Simulation summary

When HfZr3S8 (space group P1) is calculated with DFT (PBE), the density is 4.731 g/cm³, the mean distance to the nearest neighbour is 2.541 Å, the lattice constant a is 6.170 Å, the lattice constant b is 6.381 Å, the lattice constant c is 6.413 Å and the mean distance from the S site to its first shell of neighbours is 2.622 Å.
When Tl2SiBrI5 (space group I4mm) is calculated with r2SCAN meta-GGA, the energy of formation is -0.7 eV/atom.